Simulation summary

Task: estimate the DD-PBE0 on HSE06 geometries result for a nitrogen-site vacancy (V_N) in wurtzite AlN (P6₃mc, no. 186) (charge 0, spin 1/2, about Cs symmetry, nucleus: Al with 4 N at 1.88 to 1.89 Å, 3.05 Å from the atom with the most spin).
Answer: quadrupole coupling eQVzz/h of ²⁷Al 1.61 MHz and net spin on the atom (in its Voronoi cell) 0.009 electrons

Q: What does PBEsol on HSE06 geometries give for a pair made of an aluminum-site vacancy and substitutional silicon on the aluminum site (V_Al–Si_Al) in α-Al₂O₃ (R3̄c, no. 167) (charge +1, spin 3/2, about C3 symmetry, nucleus: Al with 6 O at 1.84 to 1.99 Å, 1.87 Å from the atom with the most spin, mean of 3 alike) (remark: the ground state is unsure)?
A: The quadrupole coupling eQVzz/h of ²⁷Al is -1.66 MHz and the net spin on the atom (in its Voronoi cell) is -0.003 electrons.